Computed values

PBEsol predicts that rutile GeO2 (under uniaxial strain of -0.5% in the [100] direction) has an energy relative to the unstrained structure of 0.169 meV per atom and a uniaxial stress σ (positive in tension) of -0.910 GPa.
PBEsol predicts that ordered Sn0.5Ge0.5Se (R-3m) has a formation enthalpy of -0.33 eV/atom.
HSE06 gives Sr2AgO2Cl (R-3m) a m_e* of 0.62 m_0.
LDA gives HfH2Te2 (C2/m) (remark: doubtful: it includes the strain energy of another functional's geometry) a formation enthalpy of -0.46 eV/atom.
vdW-DF2 predicts that C15H15N3O2 (P-1) (at 4 GPa) has a m_e* of 2.22 m_0.
r2SCAN+SOC gives the V-Ru-Fe-In compound VRuFeIn (F-43m) (lattice fixed to that of TaRuFeIn) (remark: doubtful) a largest local spin magnetic moment μ_spin of 2.650 μ_B and a maximum absolute local orbital moment of 0.059 μ_B.
HSE06 predicts that ordered Ba0.5Sr0.5Zr0.5Ti0.5O3 (F-43m) (under uniaxial strain of +4.5% in the [001] direction) has a calculated min. direct gap of 3.718 eV.
evGW0@r2SCAN gives KPF6 (R-3) (shear strain of +3.6% between the [0001] and [11-20] directions) (remark: doubtful: the cell may not be fully relaxed) a calculated bandgap of 13.17 eV.
rVV10 predicts that beta-O (-1% (0001) biaxial strain) has a m_e* of 2.92 m_0.
r2SCAN predicts that MnGe4Se5 (I4) (remark: not the ground state) has a magnetization M of 0.50 μB per atom.
PBEsol gives manganese ruthenium silicide (MnRuSi) (Cm) a formation enthalpy of -0.52 eV/atom.
MACE-MPA-0 (machine-learned potential) gives FeSi-type CoSi (under uniaxial strain of +2% in the [111] direction) an energy relative to the unstrained structure of 4.434 meV per atom and a uniaxial stress σ (positive in tension) of 6.504 GPa.
LDA gives CaAt2 (P-3m1) a calculated bandgap of 2.90 eV.
HSE06 predicts that yttrium scandium indium nitride (Y3Sc2InN6) (Pmm2) has a cell length a of 3.330 Å, a unit-cell edge length b of 4.749 Å, a c lattice constant of 9.972 Å, a ρ_calc of 5.850 g/cm3 and an average nearest-neighbor distance of 2.320 Å.
r2SCAN gives the Cu-Ni compound Cu4Ni (I4/mmm) a N(E) within ~0.2 eV of E_F of 0.489 states/eV per atom.
EAM (force field) predicts that the Zr-Ti-Mo compound ZrTi2Mo (P4/mmm) (remark: doubtful: it relaxed to a cell whose proportions differ from the given one's by over 8%) has a single-crystal elastic constant C44 of 86.56 GPa, a polycrystalline Poisson's ratio ν (Hill average) of 0.340, a v_L (polycrystal) of 5.724 km/s, an aggregate shear-wave velocity V_S of 2.820 km/s and an elastic Debye temperature θ_D of 361.0 K.
r2SCAN predicts that ScAl2Ga2N5 (Imm2) has an elastic Debye temperature θ_D of 644.8 K.
PBEsol predicts that beryllium mercury magnesium sulfide (BeHgMgS3) (Imm2) has a strong optical absorption onset E_onset at 10 μm⁻¹ of 2.612 eV, a reflectivity at 589 nm of 23.41 %, a real refractive index (589 nm) of 2.866, a k at 589 nm of 0.141, a real refractive index (193 nm) of 2.465 and a k at 193 nm of 1.854.
r2SCAN predicts that strontium magnesium antimonide (SrMgSb) (I4/mmm) has a formation enthalpy of -0.87 eV/atom.
PBEsol gives MnFe2Al3 (Cmmm) a magnetization M of 0.53 μB per atom.
HSEsol gives Ca3CdZn2N2As2 (Pm) a calculated bandgap of 0.68 eV.
MACE-MPA-0 (machine-learned potential) gives Pb3Sn3S4Se2 (P3m1) (under uniaxial strain of -3% in the [11-20] direction) a volume per atom of 26.9 Å^3/atom.
r2SCAN+D3(BJ) predicts that V2ReS6 (Cm) (on the lattice of Ta2ReS6) has a K_0 of 34 GPa.
MACE-MPA-0 (machine-learned potential) predicts that uranium copper carbide (UCuC2) (P4/nmm) has a single-crystal elastic constant C44 of 63.62 GPa, a polycrystalline Poisson's ratio ν (Hill average) of 0.333, a v_L (polycrystal) of 5.099 km/s, an aggregate shear-wave velocity V_S of 2.554 km/s and an elastic Debye temperature θ_D of 376.8 K.